{"compound": "Ba2Cu2BiAs", "space_group": "P-6m2", "system": "1 + 1 superlattice", "method": "rev-vdW-DF2", "remark": "doubtful: it includes the strain energy of another functional's geometry", "enthalpy of formation [eV per atom]": -0.7}
{"compound": "YZn2Al2", "space_group": "P4/nmm", "method": "PBEsol", "enthalpy of formation [eV per atom]": -0.4}
{"compound": "BaSrSe4Te2", "space_group": "P2_1", "system": "2 + 2 superlattice", "method": "HSE06", "enthalpy of formation [eV per atom]": -1.1}
{"compound": "Mo2NiPt", "space_group": "Pmm2", "system": "1 + 1 superlattice", "method": "PBEsol", "enthalpy of formation [eV per atom]": -0.2}
{"compound": "AgScS2", "space_group": "I-42d", "method": "WC", "remark": "doubtful: it includes the strain energy of another functional's geometry", "enthalpy of formation [eV per atom]": -1.1}
{"compound": "Ta2WTi", "space_group": "P4/mmm", "method": "MS-B86bl", "enthalpy of formation [eV per atom]": 0.0}
{"compound": "Ta3Ti3WIr5", "space_group": "Cmm2", "system": "1 + 1 superlattice", "method": "BEEF-vdW", "remark": "doubtful: it includes the strain energy of another functional's geometry", "enthalpy of formation [eV per atom]": -0.6}
{"compound": "TiNbCu4Al2", "space_group": "P4/mmm", "system": "1 + 1 superlattice", "method": "MACE-MPA-0 (machine-learned potential)", "enthalpy of formation [eV per atom]": -0.2}
{"compound": "Co2PtPdCu2", "space_group": "P-4m2", "method": "LDA", "remark": "doubtful: it includes the strain energy of another functional's geometry", "enthalpy of formation [eV per atom]": 0.7}
{"compound": "HfZrCu2SnSiP2", "space_group": "Pmm2", "system": "1 + 1 superlattice", "method": "r²SCAN", "enthalpy of formation [eV per atom]": -0.6}
{"compound": "BaSr2TeSeS", "space_group": "P1", "system": "1 + 1 superlattice", "method": "r²SCAN", "enthalpy of formation [eV per atom]": -2.3}
{"compound": "Ni6SiGe", "space_group": "Fm-3m", "system": "1 + 1 superlattice", "method": "LAK", "enthalpy of formation [eV per atom]": -0.2}